Computed values

| compound | system | functional | remark | result |
|---|---|---|---|---|
| (111) slab in vacuum with 5 cation layers cleaved from bulk cubic ZrO2 (space group P-43m) | at +3% biaxial strain, bare, held to its symmetry | one-shot HSE06 on r2SCAN+rVV10 orbitals and geometries | not checked against measurements; keeps its phase only while its symmetry is held | surface energy (mean of both faces, relative to the equally strained crystal) 1.31 J/m²; energy relative to the bulk monoclinic (P21/c) phase without strain 574.0 meV per cation |
| vacuum-separated HfO2 (110) slab containing 4 cation layers and constructed from the monoclinic structure (space group P21/c) | nothing adsorbed on either face | r2SCAN on r2SCAN+rVV10 geometries | not checked against measurements | surface energy (mean of both faces) 1.59 J/m²; energy relative to the bulk monoclinic (P21/c) phase 941.6 meV per cation; magnitude of the difference between its faces' vacuum levels 0.00 eV |